{"compound": "an O vacancy with added S near the interface of amorphous Al2O3 on amorphous InGaZnO4", "system": "0.4 Å into the amorphous Al2O3 from interface 2", "method": "TASK", "remark": "one site in one model; shallow levels aren't counted; the defect moves or rebonds away from this site; includes a wider rearrangement of the stack; a more oxidized form may be more stable; a charge that is stable in HSE06 wasn't tried in r2SCAN; its depth differs with its charge", "lowest-formation-energy charge state with the Fermi level at the valence band edge of amorphous InGaZnO4 [e]": 6}
{"compound": "O vacancy with 2 neighboring O replaced by 2 N, near the a-SiO2/a-InGaZnO4 interface", "system": "in the amorphous InGaZnO4, 6.4 Å away from interface 1", "method": "HISS", "remark": "one site in one model; shallow levels aren't counted; the defect moves or rebonds away from this site; a nearby site is lower; a lower state of another sort isn't counted; includes a wider rearrangement of the stack; a more oxidized form may be more stable", "lowest-formation-energy charge state with the Fermi level at the valence band edge of amorphous InGaZnO4 [e]": 6, "thermodynamically stable charge state for EF at the a-InGaZnO4 CBM [e]": 0.00}
{"compound": "O interstitial near the amorphous HfO2/amorphous InGaZnO4 interface", "system": "0.0 Å into a-HfO2 from interface 1, q = +2: 2 O neighbours, q = -2: 1 Ga + 1 Hf + 1 Zn neighbours", "method": "TASK", "remark": "one site in one model; shallow levels aren't counted; includes a wider rearrangement of the stack; the defect moves or rebonds away from this site; its depth differs with its charge", "lowest-formation-energy charge state with the Fermi level at the valence band edge of amorphous InGaZnO4 [e]": 1, "thermodynamically stable charge state for EF at the a-InGaZnO4 CBM [e]": -2}